Calculated properties

compound	symmetry	method	remark	result
monoclinic Nd$_{4}$Rh$_{2}$Hg$_{5}$	No. 10	Meep, on r2SCAN	-	extinction ratio of the wire-grid polariser at a wavelength of 365 nm 22.9 dB; TM transmittance of the wire-grid polarizer at 365 nm 65 %
Ni2SiO4	Fd-3m	derived from displacements and Berry phases for the dielectric response (r2SCAN+U)	-	average polar-mode frequency ⟨ω⟩ 420 cm-1
hexagonal NbTe$_{2}$	No. 186	Meep, on r2SCAN	-	WGP extinction ratio at λ = 365 nm 44.0 dB; wire grid polariser transmission at 365 nm 59 %
trigonal Ge$_{3}$Te$_{2}$Se(10-13) surface	No. 164	r2SCAN+rVV10	perhaps lowered by a distortion	surface energy γ 0.3 J/m^2
monoclinic Sr$_{2}$ScNbO$_{6}$	No. 14	r2SCAN meta-GGA	-	ε$_{∞}$ (r2SCAN) 4.51
triclinic LiGaMo$_{2}$O$_{8}$	No. 2	r2SCAN meta-GGA	-	formation energy -2.2 eV atom⁻¹
tetragonal Li$_{2}$CdSnS$_{4}$	No. 121	r2SCAN+rVV10	-	formation energy -1.0 eV atom⁻¹
tetragonal K$_{3}$Ta(O$_{2}$)$_{4}$(101) surface	No. 121	r2SCAN meta-GGA	-	surface energy γ 0.3 J/m^2
triclinic MgV$_{4}$O$_{10}$	No. 2	r2SCAN+U	-	r2SCAN+U BTE phonon MFP at 50% thermal conductivity accumulation at 300 K 48.3 nm; Γ$_{4ph}$/Γ$_{total}$ of heat-carrying phonons at 300 K (r2SCAN+U, BTE) 4.7 %
BaCu(SeO3)2	C2/c	r2SCAN+U	-	B$_{0}$ 43 GPa
orthorhombic AgTaO$_{3}$	-	HSE06 hybrid DFT	-	formation energy -2.1 eV atom⁻¹
tetragonal MnNi$_{5}$	No. 123	r2SCAN, with independent particles	-	extinction coefficient k of the film at 365 nm 3.26; real part of the film's complex refractive index at 365 nm 1.72